Calculated properties

compound; space group; theory; result
monoclinic Pd₄Ca₃Ge₂; C2/m; DFT-r2SCAN; "Vzz(Ge) 7.77 ×10²¹ V/m²; asymmetry parameter η of the Ge EFG tensor 0.17; Ge quadrupolar coupling constant CQ (absolute value) 36.8 MHz; highest Ge NQR frequency 6.12 MHz"
orthorhombic MgLuRbS₃; Cmcm; r2SCAN+rVV10; "Bader partial charge averaged over Rb sites 0.84 e; Bader partial charge averaged over Lu sites 1.99 e; Bader partial charge averaged over Mg sites 1.66 e; Bader partial charge averaged over S sites -1.49 e"